Simulation summary

Q: What does r²SCAN give for V6Au2CN in P4/mmm?
A: The shortest V–N bond length is 1.99 Å, the shortest V–C bond length is 2.00 Å and the shortest V–Au bond length is 2.83 Å.

Q: What does r²SCAN give for Sr3Sm2UN6 in C2/m?
A: The shortest U–N bond length is 2.24 Å, the shortest Sm–N bond length is 2.51 Å and the shortest Sr–N bond length is 2.65 Å.

Q: What does r²SCAN give for Pd7As2Te in I4/mmm?
A: The shortest Pd–As bond length is 2.47 Å, the shortest Pd–Pd bond length is 2.89 Å and the shortest Pd–Te bond length is 2.91 Å.

Q: What does r²SCAN give for Rb5Np2O8(O2)2 in C2/m?
A: The shortest O–O bond length is 1.40 Å, the shortest Np–O bond length is 1.90 Å and the shortest Rb–O bond length is 2.82 Å.

Task: estimate the r²SCAN result for Ca3Pt5Ga6 in Pmmn.
Answer: shortest Pt–Ga bond length 2.54 Å, shortest Ca–Ga bond length 2.97 Å and shortest Ca–Pt bond length 2.98 Å

Q: What does r²SCAN give for La2Ni4GeAs3 in P-4m2?
A: The shortest Ni–As bond length is 2.40 Å, the shortest Ni–Ge bond length is 2.40 Å and the shortest La–Ni bond length is 3.17 Å.

Task: estimate the r²SCAN result for Mg5Co in C2/m.
Answer: shortest Mg–Co bond length 2.68 Å and shortest Mg–Mg bond length 2.98 Å

Task: estimate the r2SCAN+rVV10 result for CsBa2Br5 in P2_1/c.
Answer: shortest Ba–Br bond length 3.19 Å and shortest Cs–Br bond length 3.54 Å

Task: estimate the r2SCAN+rVV10 result for C14H10FNO2 in P-1.
Answer: shortest H–N bond length 1.02 Å, shortest C–H bond length 1.08 Å, shortest C–O bond length 1.22 Å, shortest C–F bond length 1.36 Å, shortest C–C bond length 1.37 Å and shortest C–N bond length 1.38 Å

Task: estimate the r2SCAN+rVV10 result for C13H15N3S in Cc.
Answer: shortest C–H bond length 1.07 Å, shortest N–N bond length 1.29 Å, shortest C–C bond length 1.35 Å, shortest C–N bond length 1.36 Å and shortest C–S bond length 1.75 Å

Q: What does r2SCAN+rVV10 give for LaAmI4 in C2/c?
A: The shortest Am–I bond length is 3.28 Å and the shortest La–I bond length is 3.29 Å.

Q: What does r2SCAN+rVV10 give for Tl2CuS6 in C2/c?
A: The shortest S–S bond length is 1.97 Å, the shortest Cu–S bond length is 2.24 Å and the shortest Tl–S bond length is 3.05 Å.

Q: What does r²SCAN give for Mg17Al11Si in Cm?
A: The shortest Al–Si bond length is 2.61 Å, the shortest Al–Al bond length is 2.67 Å, the shortest Mg–Si bond length is 2.84 Å, the shortest Mg–Al bond length is 2.86 Å and the shortest Mg–Mg bond length is 3.02 Å.

Task: estimate the r²SCAN result for Ta6Mn7 in R-3m.
Answer: shortest Mn–Mn bond length 2.44 Å, shortest Ta–Ta bond length 2.58 Å and shortest Ta–Mn bond length 2.77 Å

Q: What does r²SCAN give for Sr3Zn4Ge4 in Immm?
A: The shortest Zn–Ge bond length is 2.45 Å, the shortest Sr–Ge bond length is 3.31 Å and the shortest Sr–Zn bond length is 3.31 Å.

Q: What does r²SCAN give for Ca2Fe2Si2C in C2/m?
A: The shortest Fe–C bond length is 1.77 Å, the shortest Fe–Si bond length is 2.30 Å and the shortest Ca–C bond length is 2.62 Å.

Q: What does r²SCAN give for TaMnNi4 in F-43m?
A: The shortest Ni–Ni bond length is 2.33 Å, the shortest Mn–Ni bond length is 2.74 Å and the shortest Ta–Ni bond length is 2.75 Å.

Task: estimate the r²SCAN result for Y3Ir2Cu in Pnma.
Answer: shortest Ir–Cu bond length 2.52 Å, shortest Y–Ir bond length 2.86 Å and shortest Y–Cu bond length 2.87 Å

Q: What does r2SCAN+U give for In3UBr2Cl6 in C2/m?
A: The shortest In–Br bond length is 2.59 Å, the shortest In–Cl bond length is 2.65 Å and the shortest U–Cl bond length is 2.72 Å.

Q: What does r2SCAN+rVV10 give for YGaSe2 in R-3m?
A: The shortest Y–Se bond length is 2.87 Å and the shortest Ga–Se bond length is 3.07 Å.

Q: What does r²SCAN give for V2MoCo9 in P4/mmm?
A: The shortest Co–Co bond length is 2.48 Å, the shortest V–Co bond length is 2.48 Å and the shortest Mo–Co bond length is 2.50 Å.

Q: What does r2SCAN+rVV10 give for RbNaCuBr4 in P-1?
A: The shortest Cu–Br bond length is 2.35 Å, the shortest Na–Br bond length is 2.88 Å and the shortest Rb–Br bond length is 3.31 Å.

Q: What does r²SCAN give for Sc3Pt2Zn in P-3m1?
A: The shortest Sc–Pt bond length is 2.74 Å and the shortest Sc–Zn bond length is 2.88 Å.

Task: estimate the r2SCAN+rVV10 result for C4H9CdCl3N2O in P2_1/c.
Answer: shortest Cd–Cl bond length 2.58 Å